We ran r2SCAN+rVV10 on monoclinic CoPt2Te6 in C2/m and found that its theoretical E_gap is 0.00 eV.

When monoclinic Tl3YSc2Te6 in C2/m is calculated with HSE06, the theoretical E_gap is 0.69 eV.

We ran HSE06 on tetragonal FeAl2S4 in I-42m and found that its theoretical E_gap is 3.32 eV.

When trigonal CsGe2VBr8 in P-3 is calculated with HSE06, the theoretical E_gap is 2.13 eV.

When triclinic CuNi2Mn3(PO4)6 in P1 is calculated with r2SCAN+U, the theoretical E_gap is 0.00 eV.

When orthorhombic SrAu6InSb2 in Cmcm is calculated with r2SCAN, the theoretical E_gap is 0.00 eV.

We ran HSE06 on trigonal Sr6N3H2I in P-3m1 and found that its theoretical E_gap is 2.82 eV.

We ran HSE06 on trigonal TlNiMo2O8 in P-3m1 and found that its theoretical E_gap is 0.85 eV.

When Bi4Ge3O12 (I-43d) is measured, the band gap is 4.1 eV (eulytite, 298 K, approximate value). We ran HSE06 on BGO (Bi4Ge3O12) and found that its theoretical E_gap is 4.96 eV.

We ran HSE06 on orthorhombic W2O4(PO4) in P212121 and found that its theoretical E_gap is 0.00 eV.

When Gd2TeSe2 in Immm is calculated with r2SCAN+rVV10, the theoretical E_gap is 1.70 eV.

When orthorhombic Rb7H5Se in Cmcm is calculated with HSE06, the theoretical E_gap is 3.05 eV.

When YScTe2 in R3m is calculated with HSE06, the theoretical E_gap is 0.00 eV.

We ran r2SCAN+rVV10 on cubic NH3 in P213 and found that its theoretical E_gap is 5.06 eV.

We ran HSE06 on monoclinic Li3Al2VO6 in C2/m and found that its theoretical E_gap is 3.19 eV.

When Rb2HgSnBr6 in R-3 is calculated with HSE06, the theoretical E_gap is 1.05 eV.

We ran HSE06 on monoclinic TlCuPuSeS2 in P21/m and found that its theoretical E_gap is 0.00 eV.

We ran HSE06 on tetragonal Cs2ThIBr5 in I4mm and found that its theoretical E_gap is 4.62 eV.

We ran HSE06 on rhombohedral CsBiSe2 in R-3m and found that its theoretical E_gap is 1.66 eV.

When tetragonal CuBO2 in I-42d is calculated with HSE06, the theoretical E_gap is 2.90 eV.

When hexagonal Sc3Ir2In4 in P-6 is calculated with r2SCAN, the theoretical E_gap is 0.00 eV.

We ran r2SCAN+U on monoclinic NiVO4 in Cm and found that its theoretical E_gap is 0.60 eV.

When orthorhombic Ba3B2N4 in Immm is calculated with HSE06, the theoretical E_gap is 2.50 eV.

When tetragonal Cu3MnSe4 in I-42m is calculated with HSE06, the theoretical E_gap is 0.00 eV.